DFT results

When Sc₃Rh₂Ag(110) [P4/mmm, no. 123] (4.5 Å thick film) is calculated with HSE (remark: doubtful: it includes the strain energy of another functional's geometry), the surface energy is 1.37 J/m².
We ran r²SCAN on RhPt₂(001) [I4₁/amd, no. 141] (17.4 Å thick film) and found that its density of states within about 0.2 eV of the Fermi level is 1.729 states/eV per atom.
When In₈AsP₂Sb₅ [Cm, no. 8] is calculated with r²SCAN, the density is 5.421 g/cm³, the mean distance to the nearest neighbour is 2.681 Å, the lattice constant a is 14.88 Å, the lattice constant b is 4.483 Å, the lattice constant c is 15.53 Å and the β of the conventional cell is 100.1 °.
When LuSi₂TaO₈ [I-4m2, no. 119] is calculated with LDA, the calculated widest gap near the Fermi level is 3.448 eV and the calculated gap between filled and empty levels is 3.448 eV.
When a (100) film of YIr2P2 (about 8 Å thick (on the ordered crystal's own axes), with Co for the outermost Ir) is calculated with HISS, the density of states within about 0.2 eV of the Fermi level is 0.291 states/eV per atom.
When Sc₆ZnAl₅(010) [Cmmm, no. 65] (14.2 Å thick film) is calculated with SG4 (remark: doubtful: it includes the strain energy of another functional's geometry), the surface energy is 1.51 J/m².
When Zn₆Te₅Se [I222, no. 23] is calculated with Stillinger-Weber (force field) (remark: doubtful: it relaxed to a cell whose proportions differ from the given one's by over 8%), the bulk modulus is 84 GPa.
When ScCo₄Sn₂Ge₄ [I-42m, no. 121] is calculated with HSE, the calculated band gap is 0.00 eV.
When a (001) film of Pd2Te (about 12 Å thick, with Pt for the outermost Pd) is calculated with HSE, the work function is 4.90 eV.
When LaNiCuGa [R3m] is calculated with r²SCAN, the density of states within about 0.4 eV of the Fermi level is 0.680 states/eV per atom.
We ran MS-B86bl on neutral antisite B on the Be sublattice (B_Be) (11-fold site) in Be₄B [P4/nmm, no. 129] (periodic cell with 40 atoms) and found that its density of states within about 0.4 eV of the Fermi level is 0.097 states/eV per atom.
When a substitutional Pd impurity at the Cu site (Pd_Cu) in Sr₂CuO₃ [Immm, no. 71] (on 1 of 5 sublattice sites) is calculated with BEEF-vdW (remark: doubtful: it includes the strain energy of another functional's geometry), the substitution energy is 0.08 eV.
We ran HSE on a substitutional Ca impurity at the K site (Ca_K) in KAuH₃ [I4/mmm, no. 139] (on 1 of 8 sublattice sites) (remark: doubtful) and found that its net spin moment of the cell is 0.000 μB and its largest spin moment on one atom is 0.000 μB.
We ran HSE on a neutral vacant Se site (Va_Se) (site 2 of 3) in Pb₅SnSe₆ [P-3m1, no. 164] (36 atoms per supercell, pure elements as reference) (remark: doubtful: it includes the strain energy of another functional's geometry) and found that its formation energy is 2.47 eV.
We ran r²SCAN on Co₂AlSi [P4/mmm, no. 123] and found that its volume is 10.8 Å³ per atom.
We ran SCAN on a substitutional Sb impurity at the Pb site (Sb_Pb) in laurionite-type HPbOI (25% Sb-doped) and found that its calculated gap between filled and empty levels is 0.650 eV.
When Fe₂Si(11-20) [P-3m1, no. 164] (7.8 Å thick film) is calculated with r²SCAN (remark: doubtful: it includes the strain energy of another functional's geometry), the surface energy is 2.02 J/m².
We ran HSE on a substitutional Mn impurity at the Fe site (Mn_Fe) in Fe₂TiO₅ [C2/c, no. 15] (on 1 of 8 sublattice sites) and found that its substitution energy is -0.16 eV.
We ran BEEF-vdW on a neutral Ca interstitial in Ca2Pt3AlGe4 [P-4m2] (30-atom cell) and found that its density of states within about 0.4 eV of the Fermi level is 0.362 states/eV per atom.
We ran LDA on Sr₃InAlSi₂(010) [Imm2, no. 44] (4.8 Å thick film) and found that its work function is 1.18 eV.
When CaLaPt₄In₂ [P-6m2, no. 187] is calculated with GGA-PBEsol, the density of states within about 0.4 eV of the Fermi level is 0.432 states/eV per atom.
We ran HSE on Hf₂CoAu(010) [P2₁/m, no. 11] (4.2 Å thick film) and found that its density of states within about 0.2 eV of the Fermi level is 0.730 states/eV per atom.
We ran GGA-PBEsol on neutral antisite Ga on the Ag sublattice (Ga_Ag) in AgGa₃Al [P6₃mc, no. 186] (40 atoms per supercell, pure elements as reference) and found that its formation energy is 0.30 eV.
When a substitutional Zn impurity at the Ga site (Zn_Ga) (site 3 of 4) in CdGa₅Al₅O₁₆ [Cm, no. 8] (on 1 of 5 sublattice sites) is calculated with r²SCAN, the net spin moment of the cell is 1 μB and the largest spin moment on one atom is 0.215 μB.